crystal  symmetry  case  theory  remark  electron effective mass [electron masses]
AlNbO4  Imm2  +2% biaxial strain in the (001) plane  LDA  doubtful  2.82
GaCaGeH  P3m1  +2% isotropic strain within the (0001) plane  PBE  doubtful  0.20